First-principles data

Ga<sub>8</sub>Nb<sub>7</sub>SbO<sub>32</sub> [Cm, No. 8] | r2SCANh | magnetization M 0.00 μB per atom
Ca<sub>2</sub>AuGa<sub>7</sub> [P4mm, No. 99], (112) surface | r²SCAN (remark: on the Ga side of (112), next to Ga) | ΔE‡_diss(H<sub>2</sub>*, r²SCAN) 0.87 eV | r2SCAN H<sub>2</sub>(g) dissociative chemisorption barrier 0.761 eV | DFT-r2SCAN transition-state energy for bond cleavage in H<sub>2</sub> 0.76 eV
aragonite-type neodymium orthoborate | DD-r2SCANH (remark: 4f levels left out) | calculated band gap 7.79 eV
Ti<sub>3</sub>Ni<sub>7</sub> [C2/m, No. 12] | OFR2 | density 7.88 g/cm³ | total DOS at the Fermi energy 0.57 per eV per atom
MnTiSe<sub>5</sub> [P2<sub>1</sub>/m, No. 11] | r2SCAN+rVV10 | site magnetic moment (max.) 3.23 μ_B | saturation magnetisation μ_0M_s 0.00 T | lowest energy among non-FM spin configurations, referenced to FM -1 meV per magnetic atom
CaNb<sub>2</sub>O<sub>4</sub> [Pbcm, No. 57] | r²SCAN | rigidity modulus 88 GPa | Young modulus 224 GPa
Ga<sub>3</sub>BN<sub>4</sub> [Cm, No. 8] | r²SCAN | magnetization M 0.00 μB per atom
LaNb<sub>3</sub>O<sub>9</sub> [C2/m, No. 12] | r²SCAN | ion-clamped dielectric constant (r²SCAN) 5.33